DFT results

crystal & space group & method & bulk modulus [GPa] \\
\hline
Cu$_4$V$_3$ & #139 & DFT (r2SCAN) & 152 \\
Ba2TaSb3 & Pnma & DFT (r2SCAN) & 32 \\
Os$_2$Fe$_2$Sc$_6$CsTe$_2$ & #123 & DFT (r2SCAN) & 44 \\
Pt$_3$Re & #166 & DFT (r2SCAN) & 298 \\